First-principles data

Q: What does PBE+D3(BJ) give for Al3B5As8 [Pm] (at 3 GPa)?
A: The longest As–neighbour distance in the first coordination sphere is 2.161 angstrom and the dilatation ΔV/V is -3.590 %.

Task: estimate the DFT-r2SCAN result for orthorhombic ordered Ta0.5Nb0.5As [Imm2].
Answer: longest As–neighbour distance in the first coordination sphere 2.625 angstrom